HSE06 on r2SCAN geometries gives a Zn atom (bonded to 4 O; 3.29 Å from the defect) at an O vacancy holding one H (charge +1; as H on metal; the missing O was bonded to 1 Ga and 3 Zn; nearest metals Ga at 1.7 Å, Zn at 2.1 Å, Zn at 2.4 Å, Zn at 2.8 Å and Zn at 3.3 Å) in amorphous InGaZnO_x (In/Ga/Zn molar ratio 1/3/6) (remark: such values missed their lab check; a learned potential made the glass) a ⁶⁷Zn quadrupole coupling C_Q (eQV_zz/h) of 35.0 MHz.
HSE06 on r2SCAN geometries predicts that a Zn atom (bonded to 4 O; 3.48 Å from the defect) at an O vacancy (charge +2; the missing O was bonded to 1 In, 1 Ga and 1 Zn; nearest metals Zn at 2.3 Å, Ga at 2.7 Å, In at 3.0 Å, In at 3.1 Å and Ga at 3.4 Å) in amorphous InGaZnO_x (In/Ga/Zn molar ratio 2/1/2) (remark: such values missed their lab check; a learned potential made the glass) has a ⁶⁷Zn quadrupole coupling C_Q (eQV_zz/h) of -24.6 MHz.
r²SCAN gives a Zn atom (bonded to 5 O; 2.93 Å from the defect) at interstitial H (charge +1; as a hydroxyl; nearest metals Ga at 2.5 Å, Ga at 2.6 Å, Ga at 2.7 Å, In at 2.8 Å and Zn at 2.8 Å) in amorphous InGaZnO₄ generated with a cooling rate of 270 K/ps (remark: such values missed their lab check; a learned potential made the glass) a ⁶⁷Zn quadrupole coupling C_Q (eQV_zz/h) of -12.8 MHz and a quadrupolar asymmetry of 0.82.
HSE06 on r2SCAN geometries gives a Zn atom (bonded to 4 O; 3.78 Å from the defect) at interstitial H (charge -1; as a hydroxyl; nearest metals Zn at 2.3 Å, In at 2.6 Å, In at 2.8 Å, Zn at 2.9 Å and In at 2.9 Å) in amorphous InGaZnO_x (In/Ga/Zn molar ratio 5/1/6) (remark: such values missed their lab check; a learned potential made the glass; it may ionize in a larger cell; metals trap two of the electrons, and in HSE06 such forms are almost never as stable as charge +1; the sign means little, as η is near 1) a ⁶⁷Zn quadrupole coupling C_Q (eQV_zz/h) of 12.4 MHz.
LAK on r2SCAN geometries predicts that a Zn atom (bonded to 5 O; to 4 O without the defect; 2.60 Å from the defect) at interstitial H (charge -1; as a hydroxyl; nearest metals Zn at 2.4 Å, Zn at 2.6 Å, Zn at 2.6 Å, Ga at 2.7 Å and In at 2.7 Å) in amorphous InGaZnO_x (In/Ga/Zn molar ratio 1/1/4) (remark: such values missed their lab check; a learned potential made the glass; the structure isn't a minimum in HSE06; it may ionize in a larger cell; metals trap two of the electrons, and in HSE06 such forms are almost never as stable as charge +1) has a ⁶⁷Zn quadrupole coupling C_Q (eQV_zz/h) of -20.7 MHz.
HSE06 on r2SCAN geometries predicts that a Zn atom (bonded to 4 O at 1.86 to 2.15 Å) in amorphous InGaZnO_x (In/Ga/Zn molar ratio 1/2/1) (quenched sample no. 3, free of defects) (remark: such values missed their lab check; a learned potential made the glass; the sign means little, as η is near 1) has a ⁶⁷Zn quadrupole coupling C_Q (eQV_zz/h) of -42.8 MHz.
HSE06 on r2SCAN geometries gives a Zn atom (bonded to 4 O; 2.33 Å from the defect) at interstitial H (charge -1; as H on metal; nearest metals Ga at 1.6 Å, Zn at 1.9 Å, Zn at 2.3 Å, In at 3.0 Å and Zn at 3.2 Å) in amorphous In-Ga-Zn oxide (In:Ga:Zn = 1:1:2) (remark: such values missed their lab check; a learned potential made the glass; usually not the lowest form at this charge; includes a lasting rearrangement of the glass) a ⁶⁷Zn quadrupole coupling C_Q (eQV_zz/h) of 28.1 MHz.
HSE06 on r2SCAN geometries gives a Zn atom (bonded to 4 O at 1.94 to 2.08 Å) in amorphous InGaZnO_x (In/Ga/Zn molar ratio 4/2/3) (quenched sample no. 6, free of defects) (remark: such values missed their lab check; a learned potential made the glass) a ⁶⁷Zn quadrupole coupling C_Q (eQV_zz/h) of -21.8 MHz.
HSE06 on r2SCAN geometries gives a Zn atom (neighbours O at 1.93, 1.97 and 2.20 Å; H at 1.59 Å; nearest metal Zn at 2.78 Å; 1.59 Å from the defect) at an O vacancy holding one H (charge -1; as H on metal; the missing O was bonded to 2 In and 1 Zn; nearest metals In at 1.6 Å, In at 1.8 Å, Zn at 2.3 Å, In at 3.2 Å and In at 3.3 Å) in amorphous indium zinc oxide with an atomic In:Zn ratio of 1:1 (remark: such values missed their lab check; a learned potential made the glass; the structure isn't a minimum in HSE06; it may ionize in a larger cell; metals trap two of the electrons, and in HSE06 such forms are almost never as stable as charge +1) a ⁶⁷Zn quadrupole coupling C_Q (eQV_zz/h) of 34.0 MHz and a quadrupolar asymmetry of 0.49.
LAK on r2SCAN geometries predicts that a Zn atom (neighbours O at 1.95, 2.00 and 2.06 Å; H at 1.60 Å; nearest metal Zn at 2.71 Å; 1.6 Å from the defect) at an O vacancy holding one H (charge -1; as H on metal; the missing O was bonded to 1 In and 3 Zn; nearest metals In at 1.9 Å, Zn at 1.9 Å, Zn at 2.3 Å, Zn at 2.4 Å and Zn at 3.6 Å) in amorphous In-Zn oxide (In:Zn = 1:2) (remark: such values missed their lab check; a learned potential made the glass; it may ionize in a larger cell; metals trap two of the electrons, and in HSE06 such forms are almost never as stable as charge +1) has a ⁶⁷Zn quadrupole coupling C_Q (eQV_zz/h) of 22.5 MHz and a quadrupolar asymmetry of 0.65.
HSE06 on r2SCAN geometries predicts that a Zn atom (bonded to 4 O at 1.97 to 2.10 Å) in amorphous gallium zinc oxide with an atomic Ga:Zn ratio of 5:1 (quenched sample no. 2, free of defects) (remark: such values missed their lab check; a learned potential made the glass) has a ⁶⁷Zn quadrupole coupling C_Q (eQV_zz/h) of 16.9 MHz.
r²SCAN predicts that a Zn atom (bonded to 4 O; 3.28 Å from the defect) at an O vacancy holding one H (charge +1; as H on metal; the missing O was bonded to 2 Ga and 1 Zn; nearest metals Ga at 1.7 Å, Zn at 1.9 Å, Ga at 2.1 Å, Ga at 2.9 Å and In at 3.5 Å) in amorphous In-Ga-Zn oxide (In:Ga:Zn = 1:3:2) (remark: such values missed their lab check; a learned potential made the glass) has a ⁶⁷Zn quadrupole coupling C_Q (eQV_zz/h) of 22.9 MHz and a quadrupolar asymmetry of 0.56.
r²SCAN gives a Zn atom (bonded to 4 O and 1 H; to 4 O without the defect; 1.71 Å from the defect) at interstitial H (charge -1; as H on metal; nearest metals Ga at 1.5 Å, Zn at 1.7 Å, Ga at 2.9 Å, Ga at 3.3 Å and Ga at 3.4 Å) in amorphous InGaZnO_x (In/Ga/Zn molar ratio 1/4/1) (remark: such values missed their lab check; a learned potential made the glass; usually not the lowest form at this charge) a ⁶⁷Zn quadrupole coupling C_Q (eQV_zz/h) of 7.8 MHz and a quadrupolar asymmetry of 0.79.
r²SCAN gives a Zn atom (bonded to 4 O; 2.41 Å from the defect) at interstitial H (charge +1; as a hydroxyl; nearest metals Zn at 2.1 Å, Zn at 2.4 Å, In at 2.6 Å, In at 2.7 Å and Zn at 2.7 Å) in amorphous indium zinc oxide with an atomic In:Zn ratio of 1:3 (remark: such values missed their lab check; a learned potential made the glass; includes a lasting rearrangement of the glass) a ⁶⁷Zn quadrupole coupling C_Q (eQV_zz/h) of 14.1 MHz and a quadrupolar asymmetry of 0.75.
HSE06 on r2SCAN geometries gives a Zn atom (with a share of the trapped electrons; neighbours O at 1.94 and 2.10 Å; nearest metal Zn at 2.59 Å; 2.65 Å from the defect) at interstitial H (charge -1; as a hydroxyl; nearest metals Zn at 2.5 Å, Zn at 2.6 Å, In at 2.7 Å, In at 2.9 Å and Zn at 2.9 Å) in amorphous InGaZnO_x (In/Ga/Zn molar ratio 2/1/3) (remark: such values missed their lab check; a learned potential made the glass; it may ionize in a larger cell; metals trap two of the electrons, and in HSE06 such forms are almost never as stable as charge +1) a ⁶⁷Zn quadrupole coupling C_Q (eQV_zz/h) of 32.7 MHz and a quadrupolar asymmetry of 0.73.
r2SCAN with semicore states gives a Zn atom (bonded to 4 O at 1.93 to 2.07 Å) in amorphous indium zinc oxide with an atomic In:Zn ratio of 5:1 (quenched sample no. 2, free of defects) (remark: such values missed their lab check; a learned potential made the glass; the sign means little, as η is near 1) a ⁶⁷Zn quadrupole coupling C_Q (eQV_zz/h) of 20.8 MHz.
r²SCAN predicts that a Zn atom (bonded to 4 O; 2.45 Å from the defect) at an O vacancy holding one H (charge +1; as H on metal; the missing O was bonded to 2 Ga and 2 Zn; nearest metals Ga at 1.7 Å, Zn at 2.5 Å, Zn at 2.7 Å, Zn at 3.4 Å and Ga at 3.6 Å) in amorphous Ga-Zn oxide (Ga:Zn = 1:2) (remark: such values missed their lab check; a learned potential made the glass; includes a lasting rearrangement of the glass) has a ⁶⁷Zn quadrupole coupling C_Q (eQV_zz/h) of 23.3 MHz and a quadrupolar asymmetry of 0.79.
HSE06 on r2SCAN geometries gives a Zn atom (bonded to 5 O; to 4 O without the defect; 3.47 Å from the defect) at an O vacancy (charge 0; the missing O was bonded to 4 In; nearest metals In at 1.7 Å, In at 1.9 Å, In at 2.1 Å, In at 2.6 Å and Zn at 3.2 Å) in amorphous InGaZnO_x (In/Ga/Zn molar ratio 5/1/3) (remark: such values missed their lab check; a learned potential made the glass; it may ionize in a larger cell) a ⁶⁷Zn quadrupole coupling C_Q (eQV_zz/h) of 35.3 MHz.
HSE06 on r2SCAN geometries gives a Zn atom (bonded to 4 O; 3.60 Å from the defect) at an O vacancy holding one H (charge +1; as H on metal; the missing O was bonded to 3 In; nearest metals In at 2.1 Å, In at 2.2 Å, In at 2.9 Å, In at 3.5 Å and Zn at 3.6 Å) in amorphous In-Zn oxide (In:Zn = 1:5) (remark: such values missed their lab check; a learned potential made the glass) a ⁶⁷Zn quadrupole coupling C_Q (eQV_zz/h) of -16.9 MHz.